According to TASK, CdBaS₂(001) surface (Pnma) (6.9 Å thick film) has an ionisation energy of 6.26 eV.

At the DFT-HSE06 level, Mg2Sb3As (Cm) (remark: doubtful: it includes the strain energy of another functional's geometry) shows a ΔHf of -0.23 eV per atom.